Calculated properties

α-Al2O3 (R-3c), pair made of Zn incorporated on the Al sublattice and Hf incorporated on the Al sublattice (Zn_Al–Hf_Al), energetically preferred configuration in each charge state by DD-r²SCAN (remark: the supercell may bias an open shell's anisotropy; not checked against measurements) → linear strain dependence of the formation energy under in-plane biaxial tension on (001), defect charge +1, Fermi level pinned at the valence band edge -366 meV/%, strain sensitivity of the defect formation energy under [100] uniaxial tensile stress, signed minimum over orientations (q = +1, Fermi level at VBM) -150 meV/%, maximum strain derivative of the defect formation energy over orientations, uniaxial tension along [100], charge state +1, Fermi level at the VBM -98 meV/%
HfO2 (Pca21), pair made of Si incorporated on the Hf sublattice and Sc incorporated on the Hf sublattice (Si_Hf–Sc_Hf), energetically preferred configuration in each charge state by DFT (r2SCAN) (remark: the supercell may bias an open shell's anisotropy; not checked against measurements) → linear strain dependence of the formation energy under in-plane biaxial tension on (001), defect charge -2, Fermi level pinned at the valence band edge -88 meV/%, rate of change of formation energy with axial tensile strain, stress applied along [100] only, charge -2, electron chemical potential at the valence band maximum 14 meV/%
baddeleyite (ZrO2), pair made of Sc incorporated on the Zr sublattice and Nb incorporated on the Zr sublattice (Sc_Zr–Nb_Zr), energetically preferred configuration in each charge state by DD-r²SCAN (remark: the supercell may bias an open shell's anisotropy; not checked against measurements) → linear strain dependence of the formation energy under in-plane biaxial tension on (001), defect charge -1, Fermi level pinned at the valence band edge 23 meV/%, rate of change of formation energy with axial tensile strain, stress applied along [100] only, charge -1, electron chemical potential at the valence band maximum -31 meV/%